Calculations on the reaction AlCpCl2* → AlCl2* + (Cp)* on Al-terminated Al3Ti(110) with optB88-vdW//rev-vdW-DF2 (remark: this method puts whole depositions too far uphill) yield an energy change of the surface reaction, each species adsorbed on its own of 0.25 eV. With optB88-vdW//r²SCAN+rVV10, we obtain for the reaction Mo(PhEt)2 → C16H19Mo* + H* (by C-H scission; Mo(PhEt)2 = bis(ethylbenzene)molybdenum) at a full inhibitor layer of ethanol (bound by EtOH → C2H5O* + ½ H2; 5.9 per nm²), less one molecule per cell, on clean (110) surface of molybdenum (1.54 nm² cell) (remark: not checked against measurements; the inhibitors move aside, over an unknown barrier; the reference layer relaxed to a lower form) a reaction energy from the separated reactants to the adsorbed products of -0.83 eV. With r²SCAN+rVV10//rev-vdW-DF2, we obtain for the reaction Ta(CH3)I4* → TaI4* + CH3* on Al-terminated Al3Ta(110) (remark: this method puts whole depositions too far uphill) an energy change of the surface reaction, each species adsorbed on its own of -0.80 eV. With optB88-vdW//rev-vdW-DF2, we obtain for SiHF$_3$_ads → SiHF$_2$_ads + F_ads on silicon-terminated tetragonal MoSi$_2$(112) (remark: not checked against measurements) an energy change of the surface reaction, each species adsorbed on its own of -0.81 eV. With optB88-vdW//rev-vdW-DF2, we obtain for the reaction Ru(CH3)Cp(CO)2* + O* → Ru(CH3)(CO)2* + cyclo[CH(O)CHCHCHCH]* on Ru(0001) (remark: this method puts whole depositions too far uphill) an energy change of the surface reaction, each species adsorbed on its own of 0.57 eV. Calculations on the reaction Si-H* + Si2H6 → Si-SiH3* + SiH4 on Si(100)-(2×1), with one H on each dimer atom (1.18 nm² cell) with optB88-vdW//r²SCAN+rVV10 (remark: not checked against measurements) yield a reaction energy from the separated reactants to the adsorbed products of -0.57 eV, a ΔE, separated reactants → separated products of -0.36 eV and an energy of desorption of the volatile product of 0.21 eV. Calculations on the reaction O-H* + HfI4 → O-HfI3* + HI at a full inhibitor layer of (dimethylamino)trimethylsilane (bound by SiMe3(NMe2) + H* → SiC3H9* + C2H7N; 2.8 per nm²) on amorphous SiO$_2$ with 4.1 OH per 100 Å² of surface (1.45 nm² cell) with HSE06-D3(BJ)//r²SCAN+rVV10 (remark: not checked against measurements; one patch of a glass that a learned potential made; the slab has a lower form) yield a reaction energy from the separated reactants to the adsorbed products of 0.89 eV and a ΔE, separated reactants → separated products of 0.90 eV. With rev-vdW-DF2, we obtain for the reaction WHCp2* → WCp2* + H* on W(110) (remark: this method puts whole depositions too far uphill) an energy change of the surface reaction, each species adsorbed on its own of -0.19 eV. With r²SCAN+rVV10//rev-vdW-DF2, we obtain for the reaction H2* + F* → HF* + H* on Si-terminated C54-TiSi2(111) (remark: not checked against measurements) an energy change of the surface reaction, each species adsorbed on its own of 0.68 eV. With r²SCAN+rVV10//rev-vdW-DF2, we obtain for SiCl2CH3* → SiClCH3* + Cl* on Co/Si-terminated CoSi(100) (remark: not checked against measurements; the slab's lower magnetic state isn't used) an energy change of the surface reaction, each species adsorbed on its own of -0.12 eV. Calculations on the bond scission of adsorbed CH$_3$C(CH)OH that gives CH$_3$C(CH)O* and H* on iridium (111) with rev-vdW-DF2 (remark: not checked against measurements) yield an energy change of the surface reaction, each species adsorbed on its own of -0.52 eV. Calculations on the reaction APTES → C9H22NO3Si* + H* (by N-H scission, opening one of the surface's Si-N bonds; APTES = (3-aminopropyl)triethoxysilane) on NH$_2$/NH-terminated amorphous Si$_3$N$_4$ (4.3 NH$_2$/nm², 4.3 NH/nm²) (1.16 nm² cell) with optB88-vdW//r²SCAN+rVV10 (remark: not checked against measurements; its edge-sharing tetrahedra may be unusually reactive; one patch of a glass that a learned potential made; the slab has a lower form) yield an annealed-surface reaction energy, separated reactants to adsorbed products of -1.39 eV.